- tetragonal sodium calcium neptunium fluoride Na2CaNpF8 in I-4m2: r2SCAN+U number of electrons in occupied 6d states per Np atom 1.1, Np 6d-band center vs. VBM (occupied states) -4.38 eV, number of electrons in occupied 5f states per Np atom 3.6, Np 5f-band center vs. VBM (occupied states) -0.64 eV, number of electrons in occupied 2p states per F atom 5.6, F 2p-band center vs. VBM (occupied states) -3.29 eV